- anatase TiO2:Sc,Li (1 Sc replacing Ti, 1 interstitial Li, 8-formula-unit cell), lowest-energy config. found, stress σ = 0, s.g. P1: DD-PBE0 on r²SCAN+rVV10 geometries (remark: not checked against measurements; functionals give different space groups) computed energy gap 3.27 eV
- monoclinic (P21/c) Hf0.5Zr0.5O2 with Ge on 6.25% of the cation sites, stress-free, one quasi-random Hf15Zr15Ge2O64 cell: GGA-PBEsol (remark: not checked against measurements) computed energy gap (counting any defect levels) 3.47 eV